[r2SCAN+rVV10] Sr₂AuIn₆ (P3̄m1, No. 164), substitutional Ag impurity at the In site, site fraction 1/36: electronic density of states near the Fermi level (within about 0.4 eV) = 0.476 states/eV per atom